Calculated properties

| Formula | Case | Functional | Remark | Isotropic ¹⁷O hyperfine coupling a [MHz] | Axial ¹⁷O hyperfine coupling b (A∥ = a + 2b) [MHz] |
|---|---|---|---|---|---|
| baddeleyite (O2Zr) | Mg_Zr–Ge_Zr pair, charge -1, spin 1/2, about C1 symmetry, nucleus: O with 3 Zr at 2.12 to 2.16 Å and 1 O at 2.14 Å, 2.14 Å from the atom with the most spin | r²SCAN on HSE06 geometries | this charge is never the stable one; in a test radical the isotropic part was over 25% off the all-electron value | -88.0 | -66.4 |